According to r2SCAN+rVV10, Ga2AlInAsSb3 [Cm] (remark: doubtful: it includes the strain energy of another functional's geometry) has a mixing enthalpy with respect to Cm Ga$_{2}$Al$_{2}$AsSb$_{3}$ and Cm Ga$_{2}$In$_{2}$AsSb$_{3}$ of 14.86 meV/atom.